Simulation summary

With rev-vdW-DF2, we obtain for 2H-WTe2 (P63/mmc) (+1.6% biaxial strain in the (0001) plane) a volume of 26.1 Å³/atom.
Calculations on ZrTiGe2 (Pmmn, orthorhombic) with PET-OMAD-S (machine-learned potential) yield a volume of 17.2 Å³/atom.